DFT results

## SiCl(CH3)3* dissociation into SiCl(CH3)2* and CH3* on Mo(110)
harmonic transition-state theory on r2SCAN+rVV10//rev-vdW-DF2 results
remark: the same calculation in rev-vdW-DF2 missed its lab check on barriers; the path may rise further; only an estimate, as no saddle converged; a reactant or product has no intact minimum; further bonds break past the saddle
200 °C forward rate constant, log10(k/s⁻¹): 7.5
300 °C forward rate constant, log10(k/s⁻¹): 8.2
400 °C forward rate constant, log10(k/s⁻¹): 8.7
base-10 logarithm of the reactive sticking coefficient at 300 °C: -1.2

## pristine GaAs(110) after adsorption of 0.7 HF/nm², reaction HF(g) → HF(surface, split or whole), surface area of 1.35 nm² per cell
HSE06//r2SCAN+rVV10 results
remark: r2SCAN+rVV10 missed its lab check on metals
integral reaction energy at this coverage, averaged from zero coverage: -0.70 eV

## a-InGaZnO (In:Ga:Zn = 4:1:1), O atom (bonded to 4 In; 3.31 Å from the defect) at interstitial H (charge -1; as H on metal; nearest metals In at 1.9 Å, Zn at 2.0 Å, In at 2.0 Å, Ga at 3.2 Å and In at 3.5 Å)
LAK on r2SCAN geometries results
remark: such values missed their lab check; a learned potential made the glass; usually not the lowest form at this charge
C_Q (e²qQ/h) of ¹⁷O: 2.44 MHz

## the gas-phase dissociation GaHMe2 → GaMe2 + H
ωB97M-V//ωB97X-D3(BJ) results
remark: not checked against measurements
bond strength (BDE, 0 K): 3.42 eV

## InGaZnO4 (amorphous, quench rate = 3 K/ps), O atom (bonded to 3 In and 1 Ga; 2.94 Å from the defect) at an O vacancy (charge +2; the missing O was bonded to 1 In, 1 Ga and 2 Zn; nearest metals Zn at 2.1 Å, Zn at 2.3 Å, In at 2.5 Å, Zn at 3.0 Å and Ga at 3.1 Å)
r2SCAN results
remark: not checked against measurements; a learned potential made the glass; includes a lasting rearrangement of the glass; without the cell's charged background, about 0.2 eV higher per unit of positive charge; with the core hole its sign may differ
initial-state O 1s core-level binding energy shift relative to the O average in the defect-free film: 0.06 eV
O 1s binding energy shift without final-state effects, relative to the same atom in the absence of the defect: -0.16 eV

## borosilicate glass with four B to 15 Si (modelled as Si30B8O72), reaction B-O + NH3 → B-NH2 + H-O of one molecule with one B-O bond, at one 1.36 Å bond picked for a low transition state, with the attacked B bonded to 3 O, and the leaving O to 1 B and 1 Si at an angle of 141° to the bond
r2SCAN+rVV10 results
remark: the glass is a bond-switching model
ΔE_ZPE (free gas + empty glass → pre-reactive complex): 0.15 eV
zero-point vibrational energy (ZPVE) correction to the saddle-point energy relative to the free molecule and the gas-free glass: 0.03 eV
ZPE correction to the reaction energy (from the gas-phase molecule and pristine glass): 0.10 eV

## amorphous TiSi2O6
r2SCAN+rVV10 results
remark: a learned potential made the glass
density (ρ): 2.47 g/cc

## the gas-phase dissociative ionization e⁻ + SeH(OMe) → Se(OMe) + H⁺ + 2 e⁻
PBE0-D3(BJ)//ωB97X-D3(BJ) results
remark: not checked against measurements
minimum energy thermochemically required for the reaction at 0 K: 16.51 eV

## Cl-covered Si(111), reaction GeCl2(g) + Cl* → GeCl3* (insertion in a surface bond) at a surface Si atom, 1.15 nm² cell
r2SCAN+rVV10 results
Δμ_z per cell at the TS relative to the surface before reaction (z along the outward normal): -0.24 e Å
Hirshfeld charge at the TS geometry of the Si atom taking part in the reaction: 0.08 e
Hirshfeld charge at the TS geometry of the Cl atom taking part in the reaction: -0.06 e
Hirshfeld charge at the TS geometry of the Ge atom taking part in the reaction: 0.25 e
change in the cell's outward dipole (with the products adsorbed, from the surface before the step): -0.24 e Å

## gas-phase reaction InH2(hmds) → InH + SiMe3(NHSiMe3), hmds: bis(trimethylsilyl)amido
CCSD(T)//PBE0-D3(BJ) results
remark: not checked against measurements
one-step enthalpic barrier at 298 K: 183.7 kJ mol⁻¹

## Cl solute at the Σ13(510)[001] symmetric tilt grain boundary of fcc Cu, 1.02 solutes per nm² of boundary
r2SCAN results
remark: this method missed its lab check
impurity segregation energy at its preferred segregation site, relative to its preferred site in bulk copper (negative if bound): -1.40 eV

## the gas-phase ion-pair formation e⁻ + IrF3Cl → IrF3⁺ + Cl⁻ + e⁻
r2SCAN-D4//ωB97X-D3(BJ) results
remark: not checked against measurements; includes a large, rough spin-orbit shift; a ground state's spin is unsure
minimum energy thermochemically required for the reaction at 0 K: 10.41 eV

## an isolated pair of neutral Co and Sr atoms, lowest electronic state found, relative to the separate atoms
scalar-relativistic r2SCAN results
remark: not checked against measurements
pair interaction energy at an interatomic distance of 0.6 Å: 929.7 eV
pair interaction energy at an interatomic distance of 0.7 Å: 533.1 eV
pair interaction energy at an interatomic distance of 0.8 Å: 297.6 eV

## Si dangling bond (backed by three N) near the interface of SiO2 on Si3N4 (model 2), 2.4 Å deep in a-Si3N4, measured from interface 2
TASK results
remark: one site in one model; shallow levels aren't counted
thermodynamically stable charge state with E_F at the valence band maximum of amorphous Si3N4: 1 e
stable charge state with the Fermi level at the conduction band minimum of a-Si3N4: -1 e

## gaseous PtF3
PBE0-D3(BJ) results
shortest Pt-F bond length (center to ligand): 1.850 Å
d_max(Pt-F), center to ligand: 1.867 Å
IAO partial charge of the central Pt atom: 1.45 e
QTAIM atomic charge q(Pt) at the central atom: 1.52 e

## heavily doped GaAs (F-43m) with 3.7% substitution of As by C ([C] = 8.1×10²⁰ cm⁻³), periodic dopants in the neutral charge state, lattice vectors of the r2SCAN-relaxed undoped host, spin-orbit effects omitted
TASK on r2SCAN geometries results
remark: not checked against measurements
shift of the lowest split CBM level upon doping: -0.269 eV
CB-edge spectral weight in the lowest split level: 70 %
shift with doping of the next-to-lowest level of the split conduction band minimum (CBM): 0.352 eV
unfolded spectral weight of the second-lowest component of the split conduction band minimum: 27 %

## cubic boron nitride, C_B, defect charge of -1
r2SCAN results
remark: such values missed their lab check, which had only other elements
B 1s binding energy shift relative to defect-free bulk in the initial-state approximation (single atom 4.1 Å from the defect centre): -0.89 eV
B 1s binding energy shift relative to defect-free bulk in the initial-state approximation (single atom 4.5 Å from the defect centre): -0.91 eV

## clean ruthenium (0001) surface, reaction HfCp(OMe)3 → C8H13HfO3* + H* (by C-H scission; HfCp(OMe)3 = (cyclopentadienyl)trimethoxohafnium) at a full inhibitor layer of acetic acid (bound by AcOH → C2H3O2* + ½ H2; 7.6 per nm²), less one molecule per cell,, supercell area 1.57 nm², p_gas = 10 Pa
transition-state theory on r2SCAN+rVV10 results
remark: not checked against measurements; assumes that the H is carried off; with estimated vibrations
log10(net TOF / s⁻¹) at 150 °C, without competing reactions: -12.7
log10(net TOF / s⁻¹) at 250 °C, without competing reactions: -11.5
log10(net TOF / s⁻¹) at 350 °C, without competing reactions: -10.6

## Mo atom inserted into amorphous In2O3, charge state q = +6, electron chemical potential at midgap, average over the cells' most stable sites
DD-PBE0 on r2SCAN geometries results
remark: not checked against measurements; a learned potential made the glass
insertion energy relative to an isolated Mo atom: -13.44 eV

## interstitial Mo in a-Si:H with 10 at.% H, charge state q = +2, electron chemical potential at midgap, average over the cells' most stable sites
PBEsol on r2SCAN geometries results
remark: not checked against measurements; a learned potential made the glass; charge or spin leaves the guest in some cells; the glass settled further in some cells; this method may prefer other sites
solution energy referenced to bulk Mo: 0.64 eV
insertion energy relative to an isolated Mo atom: -6.47 eV

## isolated neutral Nb–Cd atom pair, lowest state identified, negative values mean the cadmium end is negative
scalar-relativistic r2SCAN results
dipole moment at R = 0.7 Å: -5.08 D
dipole moment at R = 0.8 Å: -0.70 D
dipole moment at R = 0.9 Å: -4.01 D
dipole moment at R = 1 Å: -4.54 D
dipole moment at R = 1.1 Å: -4.99 D
dipole moment at R = 1.2 Å: -5.22 D

## a-HfO2 slab with 6.7 surface OH per nm², reaction [C2F3O2]* + HfCl4 → Cl* + [C2F3O2]HfCl3* at a full inhibitor layer of CF3COOH (bound by CF3COOH + OH* → C2O2F3* + H2O; 4.2 per nm²), less one molecule per cell,, supercell area 1.19 nm², p_gas = 10 Pa
transition-state theory on r2SCAN+rVV10 results
remark: not checked against measurements; an unconfirmed saddle; one patch of a glass that a learned potential made; the product can fall back, so it assumes a further step that takes 1 s; with estimated vibrations
log10(net TOF / s⁻¹) at 150 °C, without competing reactions: -8.2
log10(net TOF / s⁻¹) at 250 °C, without competing reactions: -9.4
log10(net TOF / s⁻¹) at 350 °C, without competing reactions: -10.2

## Cl at the fcc Rh Σ9 (114)[1-10] symmetric tilt GB, 1 solute atom per 1.23 nm²
r2SCAN results
remark: not checked against measurements; the host has moments that may be an artifact; the fracture surfaces are metastable
E(solute at its as-cleaved free-surface site) − E(solute on a substitutional site in bulk Rh): -4.07 eV

## amorphous Si3N4 with 4.3×10¹⁴ cm⁻² NH2 and 4.3×10¹⁴ cm⁻² NH, bis(ethylcyclopentadienyl)ruthenium adsorbed on a full inhibitor layer of trichloro(propyl)silane (bound by Si(nPr)Cl3 + H* → SiC3H7Cl2* + HCl; 2.6 per nm²), A = 1.16 nm² per cell
HSE06-D3(BJ)//r2SCAN+rVV10 results
remark: not checked against measurements; one patch of a glass that a learned potential made; the slab has a lower form
adsorption energy for molecular (undissociated) adsorption, negative if favourable: -0.90 eV